Computed values

- PtPb2 (No. 140), r2SCAN-relaxed structure: r2SCAN + Boltzmann transport with a constant mean free path (remark: not checked against measurements) transverse orbital magnetoresistance Δρ/ρ (averaged over three axes, with field times mean free path at 100 T nm) 3.0 %, transverse orbital magnetoresistance Δρ/ρ (averaged over three axes, with field times mean free path at 1000 T nm) 72 %, longitudinal orbital magnetoresistance Δρ/ρ (averaged over three axes, with field times mean free path at 100 T nm) 1.9 %, longitudinal orbital magnetoresistance Δρ/ρ (averaged over three axes, with field times mean free path at 1000 T nm) 29 %